First-principles data

Q: What does PBEsol give for Ge$_{3}$Si$_{7}$ (space group R3m) ((0001) biaxial strain, ε = +0.75%)?
A: The E$_{strained}$ − E$_{unstrained}$ is 1.470 meV per atom and the average in-plane stress (tensile positive) is 1.494 GPa.

Q: What does r2SCAN give for MgGa$_{2}$GeN$_{4}$ (space group I-42m) (under uniaxial strain of -1.5% in the [001] direction)?
A: The E$_{strained}$ − E$_{unstrained}$ is 1.050 meV per atom and the tension-positive uniaxial stress is -1.894 GPa.

Task: estimate the optB88-vdW result for WMo2S2Se4 (space group Cm) (+2.4% uniaxial strain along [010], other dimensions held).
Answer: E$_{strained}$ − E$_{unstrained}$ 6.464 meV per atom and tension-positive uniaxial stress 4.108 GPa

Q: What does r2SCAN give for Ba$_{3}$Ti$_{2}$O$_{7}$ (space group Fmm2) (ε = -2.25% along [010], all other strain components zero)?
A: The E$_{strained}$ − E$_{unstrained}$ is 5.135 meV per atom and the tension-positive uniaxial stress is -5.330 GPa.

Q: What does r2SCAN give for CaC2-type barium dioxide (under uniaxial strain of +1.5% in the [001] direction)?
A: The E$_{strained}$ − E$_{unstrained}$ is 1.386 meV per atom and the tension-positive uniaxial stress is 1.718 GPa.

Q: What does PET-MAD-S 1.6 (machine-learned potential) give for In$_{4}$AsPBi$_{2}$ (space group I-4) ((001) biaxial strain, ε = +1.5%)?
A: The E$_{strained}$ − E$_{unstrained}$ is 2.650 meV per atom and the average in-plane stress (tensile positive) is 0.866 GPa.

Task: estimate the PET-OMat-S (machine-learned potential) result for ScNbCo$_{4}$ (space group F-43m) ((110) biaxial strain, ε = -1%).
Answer: E$_{strained}$ − E$_{unstrained}$ 2.536 meV per atom and average in-plane stress (tensile positive) -3.180 GPa

Task: estimate the PBEsol result for Al4PAs3 (space group R3m) (+1% biaxial strain in the (0001) plane).
Answer: E$_{strained}$ − E$_{unstrained}$ 2.191 meV per atom and average in-plane stress (tensile positive) 1.601 GPa

Task: estimate the r²SCAN-L result for BaZrO$_{3}$ (barium zirconium oxide) (space group I4/mcm) ((001) biaxial strain, ε = +1.5%) (remark: doubtful).
Answer: E$_{strained}$ − E$_{unstrained}$ 5.522 meV per atom and average in-plane stress (tensile positive) 4.505 GPa

Task: estimate the PET-MAD-S 1.6 (machine-learned potential) result for MgZn$_{3}$O$_{4}$ (space group Cmmm) (ε = -2.4% along [100], all other strain components zero).
Answer: E$_{strained}$ − E$_{unstrained}$ 5.488 meV per atom and tension-positive uniaxial stress -7.837 GPa

Task: estimate the PBEsol result for Ba$_{2}$Rh$_{2}$Zn (space group R-3m) ((0001) biaxial strain, ε = -0.8%) (remark: doubtful: two programs disagree under PBEsol).
Answer: E$_{strained}$ − E$_{unstrained}$ -1.906 meV per atom

Q: What does PET-MAD-S 1.6 (machine-learned potential) give for ZrNbSb (space group I4/mmm) (-2% biaxial strain in the (100) plane)?
A: The E$_{strained}$ − E$_{unstrained}$ is 3.881 meV per atom and the average in-plane stress (tensile positive) is -1.391 GPa.